Computed values

Crystal & Case & Theory & Surface energy per unit area [J m-2] \\
\hline
blue gold (AuIn$_{2}$) & (111) face, slab thickness = 15.1 Å & PET-OMat-S (machine-learned potential) & 0.45 \\